According to PBE0-D3(BJ)//ωB97X-D3(BJ), the gas-phase ion-pair formation e⁻ + InCl(NH2)2 → In(NH2)2⁺ + Cl⁻ + e⁻ (remark: not checked against measurements) has a 0 K thermochemical threshold energy of 7.12 eV.

At the B2GP-PLYP-D3(BJ)//ωB97X-D3(BJ) level, the gas-phase DI channel e⁻ + MoOF4 → 2e⁻ + MoOF3⁺ + F (remark: not checked against measurements) shows a 0 K thermochemical threshold energy of 13.39 eV.

According to PBE0-D3(BJ)//ωB97X-D3(BJ), the gas-phase dissociative electron attachment e⁻ + HfH2Cl2 → HfH2Cl⁻ + Cl (remark: not checked against measurements) has a 0 K thermochemical threshold energy of 4.72 eV.

At the r2SCAN-D4//ωB97X-D3(BJ) level, the gas-phase dissociative electron attachment e⁻ + Fe(OH) → Fe + OH⁻ (remark: not checked against measurements; a ground state's spin is unsure) shows a 0 K thermochemical threshold energy of 2.13 eV.

According to CCSD(T)//ωB97X-D3(BJ), the gas-phase dissociative ionization e⁻ + Si(vinyl)F3 → Si(vinyl)F2⁺ + F + 2 e⁻ (remark: not checked against measurements) has a 0 K thermochemical threshold energy of 14.54 eV.

At the r2SCAN-D4//ωB97X-D3(BJ) level, the gas-phase dissociative ionization e⁻ + Ga(iPr)3 → Ga(iPr)2⁺ + iPr + 2 e⁻ (remark: not checked against measurements) shows a 0 K thermochemical threshold energy of 8.17 eV.

According to B2GP-PLYP-D3(BJ)//ωB97X-D3(BJ), the gas-phase DI channel e⁻ + CCl2Br2 → 2e⁻ + CCl2Br⁺ + Br (remark: this method's mean absolute error is over its lab check's limit) has a 0 K thermochemical threshold energy of 10.12 eV.

According to CCSD(T)//ωB97X-D3(BJ), the gas-phase dissociative electron attachment e⁻ + ClF2 → ClF + F⁻ (remark: not checked against measurements) has a 0 K thermochemical threshold energy of -2.75 eV.

According to PBE0-D3(BJ)//ωB97X-D3(BJ), the gas-phase dissociative ionization e⁻ + ScCl2(OMe) → ScCl(OMe) + Cl⁺ + 2 e⁻ (remark: not checked against measurements) has a 0 K thermochemical threshold energy of 18.16 eV.

According to ωB97M-V//ωB97X-D3(BJ), the gas-phase dissociative electron attachment e⁻ + IrOBr4 → IrBr4 + O⁻ (remark: not checked against measurements; unsure, as CCSD(T) disagrees; a ground state's spin is unsure) has a 0 K thermochemical threshold energy of 1.41 eV.

According to PBE0-D3(BJ)//ωB97X-D3(BJ), the gas-phase dissociative electron attachment e⁻ + InH2(OMe) → InH2⁻ + OCH3 (remark: not checked against measurements) has a 0 K thermochemical threshold energy of 1.80 eV.

At the r2SCAN-D4//ωB97X-D3(BJ) level, the gas-phase dissociative electron attachment e⁻ + SiHF → SiH⁻ + F (remark: not checked against measurements) shows a 0 K thermochemical threshold energy of 4.59 eV.

At the CCSD(T)//ωB97X-D3(BJ) level, F⁻ production by DEA to gas-phase MoOF with MoO as the neutral fragment (remark: not checked against measurements; some of this molecule's thresholds have a large triples correction) shows a 0 K thermochemical threshold energy of 2.71 eV.

At the ωB97M-V//ωB97X-D3(BJ) level, the gas-phase ion-pair formation e⁻ + Ru(CO)3(PMe3) → Ru(CO)3⁻ + PMe3⁺ + e⁻ (remark: not checked against measurements) shows a 0 K thermochemical threshold energy of 8.26 eV.

According to B2GP-PLYP-D3(BJ)//ωB97X-D3(BJ), the gas-phase dissociative ionization e⁻ + Si(O)MeF → SiMeF⁺ + O + 2 e⁻ (remark: not checked against measurements) has a 0 K thermochemical threshold energy of 14.92 eV.

At the CCSD(T)//ωB97X-D3(BJ) level, the gas-phase dissociative ionization e⁻ + Me2SO → CH3SO⁺ + CH3 + 2 e⁻ (parent molecule: dimethyl sulfoxide) (remark: not checked against measurements) shows a 0 K thermochemical threshold energy of 11.20 eV.

According to ωB97M-V//ωB97X-D3(BJ), the gas-phase dissociative electron attachment e⁻ + SeCl(OEt) → Se(OEt)⁻ + Cl (remark: not checked against measurements) has a 0 K thermochemical threshold energy of 0.83 eV.

At the CCSD(T)//ωB97X-D3(BJ) level, the gas-phase ion-pair formation e⁻ + GaMe(iPr) → Ga(iPr)⁺ + CH3⁻ + e⁻ (remark: not checked against measurements) shows a 0 K thermochemical threshold energy of 8.53 eV.

According to r2SCAN-D4//ωB97X-D3(BJ), the gas-phase dissociative ionization e⁻ + BCl2(OPh) → BCl(OPh) + Cl⁺ + 2 e⁻ (remark: not checked against measurements) has a 0 K thermochemical threshold energy of 18.03 eV.

At the ωB97M-V//ωB97X-D3(BJ) level, gas-phase dissociative attachment (e + GeH2(CF3) → CF3 + GeH2⁻) (remark: not checked against measurements) shows a 0 K thermochemical threshold energy of 1.06 eV.

According to r2SCAN-D4//ωB97X-D3(BJ), the gas-phase dissociative ionization e⁻ + TaMe5 → TaMe4 + CH3⁺ + 2 e⁻ (remark: not checked against measurements; a structure keeps a stray imaginary mode) has a 0 K thermochemical threshold energy of 12.40 eV.

According to CCSD(T)//ωB97X-D3(BJ), gas-phase negative ion formation via e⁻ + SeOF → SeO⁻ + F (remark: not checked against measurements) has a 0 K thermochemical threshold energy of 1.99 eV.

At the ωB97M-V//ωB97X-D3(BJ) level, the gas-phase dissociative electron attachment e⁻ + TeO2Br2 → TeOBr2 + O⁻ (remark: not checked against measurements) shows a 0 K thermochemical threshold energy of 0.49 eV.

According to B2GP-PLYP-D3(BJ)//ωB97X-D3(BJ), the gas-phase dissociative ionization e⁻ + HfCpBr3 → HfBr3 + Cp⁺ + 2 e⁻ (remark: not checked against measurements) has a 0 K thermochemical threshold energy of 12.93 eV.